Calculated properties

LaLuCu2O2Se2 [P4mm], +1% biaxial strain in the (100) plane
functional: r²SCAN+D4
strain energy: 1.792 meV atom⁻¹
mean in-plane stress σ_∥ (positive = tensile): 1.693 GPa

K3BiSe4 [C2/m], on the lattice of Ag3BiSe4
functional: r²SCAN
remark: without LO-TO splitting
highest phonon wavenumber at q = 0 (without LO–TO splitting): 347 1/cm